α-selenium monobromide (P = 6 GPa) was studied in LDA, where its hole mass (harmonic mean over directions) equals 0.487 m_e. CoNiSn intermetallic (P3m1) was studied in r²SCAN, where its density of states within about 0.2 eV of the Fermi level equals 0.546 states/eV per atom, its spin polarisation near the Fermi level equals -30.70 % and its largest spin moment on one atom equals 1.363 μB. PbHg6Te7 (R3m) was studied in PBE+D3, where its energy of formation equals -0.15 eV per atom. lithium lead oxide (Li2PbO2) (C2/c) was studied in MACE-MPA-0 (machine-learned potential) (remark: without LO-TO splitting), where its top optical phonon equals 744 cm⁻¹.